Simulation summary

Within r2SCAN, Nd2Ir2O7 [Imm2, No. 44] is found to have a shear modulus of 67 GPa and a Young's modulus of 180 GPa.
Mg3Be12Sc2N12 [P-31m, No. 162] was studied in r2SCAN, where its shear modulus equals 176 GPa and its Young's modulus equals 410 GPa.